hydroxylated (101) face of α-cristobalite SiO<sub>2</sub> with 4.9 OH nm⁻² present as single silanols, band of the symmetric N-C stretch of CH3 bonded to N (3 modes per cell) at the reacting site after the step Mg-O-H* + Hf(NMe2)4 → Mg-O-Hf(NMe2)3* + HNMe2 (earlier: MgCp2 binds at O-H and loses Cp as CpH, then H2O replaces the grafted group's Cp with OH, releasing CpH), in-plane cell area of 1.6 nm²
functional: rev-vdW-DF2
remark: not checked against measurements; the product may have lower forms
infrared intensity (per cell, field normal to the surface): 23 km/mol